First-principles data

Calculations on HgP2 (P63/mmc) with DFT (LDA) (remark: doubtful: it relaxed to a cell whose proportions differ from the given one's by over 8%) yield a calculated electronic band gap of 0.00 eV. Calculations on ScGe2InSeS4 (Cm, monoclinic) with M05 yield a calculated electronic band gap of 1.39 eV. Calculations on 1T-TaSe2 (P-3m1, trigonal) (+1.6% [11-20] uniaxial strain) with rVV10 yield a calculated electronic band gap of 0.00 eV. In the lab, unstrained TaSe2 (2H, P63/mmc) shows a band gap of 0 eV (a metal, no gap). Calculations on RbHS (Cmcm, orthorhombic) (P = 3 GPa, initial space group Ama2) with hybrid DFT (HSE06) yield a calculated electronic band gap of 4.45 eV.